According to r2SCAN+rVV10, CsTe4Yb (P4/nbm) has a Te 5s-band center vs. EF (occupied states) of -10.82 eV, a number of electrons in occupied 5p states per Te atom of 4.3 and a Te 5p-band center vs. EF (occupied states) of -2.32 eV.
At the r2SCAN meta-GGA level, BaFeNd2S5 (I4/mcm) shows an E(VB) − E(VB−1) in the spin channel of the valence-band maximum of 0.04 eV.
At the HSE06 hybrid DFT level, CaO19Ti8Zn2 (P1) shows a calculated energy gap of 4.34 eV.
At the r2SCAN meta-GGA level, AgNi6Y12 (Im-3) shows a DOS(EF) of 0.92 per eV per atom.
According to r2SCAN+rVV10 shifted to the HSE06 gap, Cl4CuO2Rb2 (I4/mmm) has a refractive index extrapolated to infinite wavelength of 1.63, a high-frequency dielectric constant ε∞ of 2.66, an index of refraction n for 589 nm light of 1.66, a birefringence in the long-wavelength limit of 0.089, a birefringence at 589 nm of 0.110 and an Abbe value of 29.
At the r2SCAN meta-GGA level, Pd3Sn2Sr2 (C2/m) shows a calculated energy gap of 0.00 eV.
At the r2SCAN meta-GGA level, PtSc4Zn3 (Pmmm) shows a CIE L* of 75, an a* of 0.00, a yellowness (b*) of 7 and a colour coordinate C* (CIELAB) of 7.
According to r2SCAN+rVV10 shifted to the HSE06 gap, HoNa3Pr2Se6 (C2/m) (remark: 4f levels left out) has a calculated E_onset − Eg of 0.77 eV, a direct-transition absorption onset at α = 10 × 10⁴ cm⁻¹ of 3.40 eV, a direct absorption coefficient at 589 nm of 0.00 per μm and a photovoltaic efficiency limit of a 0.5 μm film from direct optical transitions of 1.9 %.